First-principles data

MACE-MPA-0 (machine-learned potential) predicts that AgInSTe (space group I2$_1$2$_1$2$_1$) has a formation energy from the elements of -0.35 eV/atom.
DFT-PBEsol predicts that Au9CdIn2 (space group P-3m1) (remark: without LO-TO splitting) has a highest-frequency Γ mode without LO–TO splitting of 143 1/cm.
DFT-PBEsol predicts that YCuZn (space group C2/m) has a formation energy from the elements of -0.33 eV/atom.
DFT (LDA) gives HgN$_6$ (space group C2) (at the lattice parameters of ZnN$_6$) a calculated E$_g$^dir of 2.095 eV.
DFT-PBEsol gives WPt$_8$ (space group I4/mmm) a frequency of the lowest Γ-point optical mode (negative values denote imaginary frequencies) of 85.70 1/cm.
TM predicts that TiTaPd$_2$Si$_2$ (space group Amm2) (remark: doubtful: it relaxed to a cell whose proportions differ from the given one's by over 8%) has a volume per atom of 14.9 A^3/atom.
DFT (r2SCAN) gives RaSrSTe (space group R3m) (at the lattice parameters of BaSrSTe) a static ε$_r$ of 11.1.
PBEsol+DMFT predicts that D03 Fe$_3$Ga (space group Fm$\bar{3}$m) (pressurized to 2 GPa) has a calculated VBM–CBM gap of 0.00 eV.
DFT-PBEsol gives α-BeO (+1.5% (11$\bar{2}$0) biaxial strain) a strain energy of 4.204 meV/atom and an average in-plane stress (σ$_{xx}$ + σ$_{yy}$)/2 (tensile > 0) of 7.231 GPa.
DFT (r2SCAN) predicts that KCuS (space group Cmcm) (remark: without LO-TO splitting) has a highest-frequency Γ mode without LO–TO splitting of 420 1/cm.
r²SCAN+SOC predicts that CrNi$_2$Ag (space group P4/mmm) (pressurized to 10 GPa) has a density of states within about 0.2 eV of the Fermi energy of 0.799 states/eV per atom and an average electron speed at the Fermi level of 3.510 10⁵ m/s.
HISS gives Lu$_3$ScB$_8$ (space group P6/mmm) a calculated VBM–CBM gap of 0.00 eV.
DFT (r2SCAN) gives GeSi$_3$C$_3$Sn (space group Cm) (+0.5% (010) biaxial strain) a lattice constant a of 6.822 Å, a unit cell dimension b of 6.857 Å, a lattice constant c of 5.796 Å, a density ρ of 4.634 g cm⁻³, a mean nearest-neighbour distance of 2.003 Å and a shortest bond length from Ge to its first coordination sphere of 2.259 Å.
DFT-PBEsol gives R-Nb2O5 (space group C2/m) (-1% uniaxial strain along [010]) a static ε$_r$ of 22.8. When unstrained Nb2O5 (amorphous) is measured, the static permittivity is 40.
EAM (force field) predicts that TaW$_7$ (space group P4/mmm) has an elastic tensor component C$_{44}$ of 150.2 GPa, a Poisson's ratio (Voigt–Reuss–Hill average) of 0.288, a longitudinal wave velocity of the polycrystalline aggregate of 5.068 km/s, an isotropic aggregate V$_S$ of 2.763 km/s and a Θ$_D$ (elastic) of 363.7 K.
vdW-DF3-opt2 predicts that ZnBiI (space group Cmcm) has a volume per atom of 35.8 A^3/atom.